Computed values

According to r2SCAN, WTi<sub>5</sub>N<sub>3</sub> (space group P3m1, trigonal) (at the lattice parameters of WMo<sub>5</sub>N<sub>3</sub>) has an average nearest-neighbor distance of 2.072 angstrom and a ⟨d⟩ from the Ti site to its 3 NNs of 2.063 angstrom. At the SCAN level, Sn<sub>3</sub>Pb<sub>3</sub>Si<sub>4</sub>Ge<sub>2</sub> (space group Cm, monoclinic) (remark: doubtful: it includes the strain energy of another functional's geometry) shows a ΔE<sub>f</sub> of 0.22 eV per atom.